Computed values

Q: What does GGA-PBE give for Ta2NbMoCo8 in P3m1 (-1.6% uniaxial strain along [0001])?
A: The average lateral strain is 0.474 %.

Task: estimate the GGA-PBE result for quartz-type GaPO₄ (uniaxial [112̄0] strain of -1.5%).
Answer: average lateral strain 0.316 %